Computed values

Within HSE06, a nearest-neighbor Ge_Ga–Va_Ga pair in gallium mononitride (charge +1, spin 3/2, about C1 symmetry, nucleus: Ga with 4 N at 1.93 to 1.94 Å, 1.93 Å from the atom with the most spin) (remark: the ground state is unsure; the isotropic part lacks core polarization) is found to have a ⁶⁹Ga A-tensor eigenvalue of least magnitude of -34.7 MHz, a middle principal value of A(⁶⁹Ga) by magnitude of -34.9 MHz and a ⁶⁹Ga principal hyperfine coupling constant (largest in magnitude) of -36.0 MHz.